| Formula | Space group | System | Functional | Result |
|---|---|---|---|---|
| CaCu1.5Au0.5Si2 | I4/mmm | random alloy | r2SCAN | average nearest-neighbor distance d(Cu–Si) 2.41 Å; average nearest-neighbor distance d(Au–Si) 2.50 Å |
| Ga0.367In0.633N | P63mc | random alloy | r2SCAN | average nearest-neighbor distance d(In–N) 2.15 Å; average nearest-neighbor distance d(Ga–N) 1.98 Å |
| Ta5Si0.75Ge2.25 | I4/mcm | random alloy | r2SCAN | average nearest-neighbor distance d(Ta–Si) 2.68 Å; average nearest-neighbor distance d(Ta–Ge) 2.71 Å; average nearest-neighbor distance d(Si–Ge) 2.48 Å; average Ge–Ge nearest-neighbor distance 2.53 Å |
| Ni2Si0.75Fe0.25O4 | Fd-3m | random alloy | r²SCAN+U | average nearest-neighbor distance d(Si–O) 1.66 Å; average nearest-neighbor distance d(Fe–O) 1.90 Å |
| CaZr0.25Rh0.75O3 | Pnma | random alloy | r2SCAN | average nearest-neighbor distance d(Zr–O) 2.07 Å; average nearest-neighbor distance d(Rh–O) 2.01 Å |
| CuGaTe0.5S1.5 | I-42d | random alloy | r²SCAN+rVV10 | average nearest-neighbor distance d(Cu–Te) 2.55 Å; average nearest-neighbor distance d(Cu–S) 2.30 Å; average nearest-neighbor distance d(Ga–Te) 2.57 Å; average nearest-neighbor distance d(Ga–S) 2.32 Å |
| CuGaS0.5Te1.5 | I-42d | random alloy | r²SCAN+rVV10 | average nearest-neighbor distance d(Cu–Te) 2.56 Å; average nearest-neighbor distance d(Cu–S) 2.31 Å; average nearest-neighbor distance d(Ga–Te) 2.62 Å; average nearest-neighbor distance d(Ga–S) 2.36 Å |
| GdAl0.125V0.875O3 | Pnma | random alloy | r²SCAN+U | average nearest-neighbor distance d(V–O) 2.02 Å; average nearest-neighbor distance d(Al–O) 1.94 Å |
| Ni0.75Pt0.25Te2 | P-3m1 | random alloy | r²SCAN+rVV10 | average nearest-neighbor distance d(Pt–Te) 2.68 Å; average nearest-neighbor distance d(Ni–Te) 2.59 Å |
| Ni3Ge0.5Fe0.5 | Pm-3m | random alloy | r2SCAN | average nearest-neighbor distance d(Ni–Ge) 2.50 Å; average nearest-neighbor distance d(Ni–Fe) 2.49 Å |
| Ti0.744Zr0.256S2 | P-3m1 | random alloy | r²SCAN+rVV10 | average nearest-neighbor distance d(Ti–S) 2.43 Å; average nearest-neighbor distance d(Zr–S) 2.54 Å |
| Cd0.625Zn0.375GeAs2 | I-42d | random alloy | r²SCAN+rVV10 | average nearest-neighbor distance d(Cd–As) 2.62 Å; average nearest-neighbor distance d(Zn–As) 2.47 Å |
| Cu0.75Ag1.25ZnSiS4 | Pc | random alloy | r2SCAN | average nearest-neighbor distance d(Ag–S) 2.54 Å; average nearest-neighbor distance d(Cu–S) 2.34 Å |
| W0.938Cr0.062Te2 | P63/mmc | random alloy | r²SCAN+rVV10 | average nearest-neighbor distance d(W–Te) 2.72 Å; average nearest-neighbor distance d(Cr–Te) 2.68 Å |
| HgS0.119Te0.881 | P3221 | random alloy | r²SCAN+rVV10 | average nearest-neighbor distance d(Hg–S) 2.44 Å; average nearest-neighbor distance d(Hg–Te) 2.72 Å |
| Mn0.125Zr0.875O2 | P21/c | random alloy | r2SCAN | average nearest-neighbor distance d(Zr–O) 2.16 Å; average nearest-neighbor distance d(Mn–O) 2.10 Å |
| Sn0.067Pb0.933Se | Fm-3m | random alloy | r²SCAN+rVV10 | average nearest-neighbor distance d(Pb–Se) 3.07 Å; average nearest-neighbor distance d(Sn–Se) 3.02 Å |
| Cu2Zn0.917Mg0.083SiSe4 | Pmn21 | random alloy | r2SCAN | average nearest-neighbor distance d(Zn–Se) 2.48 Å; average nearest-neighbor distance d(Mg–Se) 2.57 Å |
| SrNb0.25Ge0.75O3 | Pm-3m | random alloy | r2SCAN | average nearest-neighbor distance d(Nb–O) 1.98 Å; average nearest-neighbor distance d(Ge–O) 1.96 Å |
| Co0.5Ni1.5MnSn | Fm-3m | random alloy | r2SCAN | average nearest-neighbor distance d(Co–Mn) 2.60 Å; average nearest-neighbor distance d(Co–Sn) 2.62 Å; average nearest-neighbor distance d(Ni–Mn) 2.61 Å; average nearest-neighbor distance d(Ni–Sn) 2.60 Å |
| ZnSi0.893Ge0.107As2 | I-42d | random alloy | r2SCAN | average nearest-neighbor distance d(Ge–As) 2.43 Å; average nearest-neighbor distance d(Si–As) 2.37 Å |
| Zn0.896Mg0.104Se | P63mc | random alloy | r²SCAN+rVV10 | average nearest-neighbor distance d(Mg–Se) 2.54 Å; average nearest-neighbor distance d(Zn–Se) 2.45 Å |
| Hf3Ge1.5Si0.5 | P4/mbm | random alloy | r2SCAN | average nearest-neighbor distance d(Hf–Ge) 2.80 Å; average nearest-neighbor distance d(Hf–Si) 2.78 Å; average Ge–Ge nearest-neighbor distance 2.61 Å; average nearest-neighbor distance d(Ge–Si) 2.55 Å; average Si–Si nearest-neighbor distance 2.50 Å |
| Mo0.5Rh0.5O2 | P42/mnm | random alloy | r²SCAN+U | average nearest-neighbor distance d(Mo–O) 1.99 Å; average nearest-neighbor distance d(Rh–O) 2.00 Å |
| Ni0.233Co0.767Al | Pm-3m | random alloy | r2SCAN | average nearest-neighbor distance d(Ni–Al) 2.48 Å; average nearest-neighbor distance d(Co–Al) 2.46 Å |
| Fe0.267Ru0.733Si | Pm-3m | random alloy | r2SCAN | average nearest-neighbor distance d(Ru–Si) 2.50 Å; average nearest-neighbor distance d(Fe–Si) 2.45 Å |
| ZrS1.744O0.256 | P-3m1 | random alloy | r²SCAN+rVV10 | average nearest-neighbor distance d(Zr–S) 2.57 Å; average nearest-neighbor distance d(Zr–O) 2.12 Å |
| IrSc0.767Al0.233 | Pm-3m | random alloy | r2SCAN | average nearest-neighbor distance d(Ir–Al) 2.70 Å; average nearest-neighbor distance d(Ir–Sc) 2.75 Å |
| ScAs0.767S0.233 | Fm-3m | random alloy | r2SCAN | average nearest-neighbor distance d(Sc–S) 2.71 Å; average nearest-neighbor distance d(Sc–As) 2.71 Å |
| Zn0.5Cd0.5Te | P63mc | random alloy | r²SCAN+rVV10 | average nearest-neighbor distance d(Zn–Te) 2.65 Å; average nearest-neighbor distance d(Cd–Te) 2.81 Å |
| Bi0.25Sb0.75Te | P-3m1 | random alloy | r²SCAN+rVV10 | average Sb–Sb nearest-neighbor distance 2.91 Å; average nearest-neighbor distance d(Sb–Bi) 2.98 Å; average nearest-neighbor distance d(Sb–Te) 3.09 Å; average Bi–Bi nearest-neighbor distance 3.06 Å; average nearest-neighbor distance d(Bi–Te) 3.14 Å |
| Fe0.75Mn0.25Sn2 | I4/mcm | random alloy | r2SCAN | average Mn–Mn nearest-neighbor distance 2.74 Å; average nearest-neighbor distance d(Mn–Fe) 2.70 Å; average nearest-neighbor distance d(Mn–Sn) 2.84 Å; average Fe–Fe nearest-neighbor distance 2.65 Å; average nearest-neighbor distance d(Fe–Sn) 2.81 Å |